First-principles data

With B1WC, we obtain for a Sb-for-P substitution ($\mathrm{Sb_{P}}$) (site 3 of 4) in In$_{3}$P$_{2}$As [Pm] (Sb doping level: 12.5%) a theoretical widest gap near the Fermi level of 0.677 eV and a theoretical gap between filled and empty levels of 0.677 eV.

Calculations on Se substituting for Ge in stannite Cu2HgGeS4 [I-42m] (1 in 5) with HSE06 yield a theoretical widest gap near the Fermi level of 1.303 eV and a theoretical gap between filled and empty levels of 1.303 eV. Experiment gives undoped Cu2HgGeS4 (high-temperature orthorhombic, Pmn21) a band gap of 1.6 eV.

With DD-RSH-CAM, we obtain for Sn substituting for Ge (site 4 of 5) in Ge5Si7 [Pmm2] (20% Sn) a theoretical widest gap near the Fermi level of 0.662 eV and a theoretical gap between filled and empty levels of 0.662 eV.

With DD-r²SCANH, we obtain for Hg substituting for Cd in Cu2CdSiS4 [I-42m] (1 in 5) a theoretical widest gap near the Fermi level of 2.275 eV and a theoretical gap between filled and empty levels of 2.275 eV. Experimentally, undoped Cu2CdSiS4 (orthorhombic, Pmn21) has a band gap of 2.45 eV.

Calculations on SrB$_{2}$C$_{2}$ [I4/mcm] with HSE06 yield a theoretical widest gap near the Fermi level of 0.856 eV and a theoretical gap between filled and empty levels of 0.856 eV.

Calculations on neutral Ar in an interstitial position ($\mathrm{Ar_{i}}$) in TlBC$_{4}$N$_{4}$ [C2/c] (periodic cell with 40 atoms) with PBE0 yield a theoretical widest gap near the Fermi level of 7.234 eV and a theoretical gap between filled and empty levels of 7.234 eV.

Calculations on a neutral Se vacancy defect ($\mathrm{Vac_{Se}}$) (site 1 of 3) in Pb$_{7}$S$_{2}$Se$_{5}$ [C2/m] (periodic cell with 42 atoms) with DSH+SOC yield a theoretical widest gap near the Fermi level of 0.205 eV and a theoretical gap between filled and empty levels of 0.205 eV.

With HLE16, we obtain for akimotoite (MgSiO$_{3}$) [R$\bar{3}$] a theoretical widest gap near the Fermi level of 7.055 eV and a theoretical gap between filled and empty levels of 7.055 eV. Measurements on MgSiO3 (enstatite, Pbca) find a band gap of 8.8 eV (300 K, normal-incidence specular reflectance).